Computed values

r2SCAN+rVV10 run on (2×1) Ge(100) with Cl on every dimer atom, one each, etch step Br(g) → Br (on the site's own Ge), with none of the surface's bonds parted (the first reaction of Br• near the Ge-Ge dimer bond of (*Ge)2(*GeCl)GeCl), periodic surface cell, 1.28 nm² in area (remark: its electronic state is in doubt; the etchant has already bound at the start; the saddle may be that of another motion) finished: Ge-Br distance at the transition state (a bond that the reaction forms) = 2.73 Å, lower bound on the transition state's imaginary frequency = 80 cm-1